Simulation summary

r²SCAN gives SmCuW$_2$O$_8$ (space group P$\bar{1}$) (remark: 4f moments left out) a net spin moment of 0.00 μB per atom.
r²SCAN predicts that Lu$_2$RuIr$_3$ (space group P6$_3$/mmc) has a net spin moment of 0.00 μB per atom.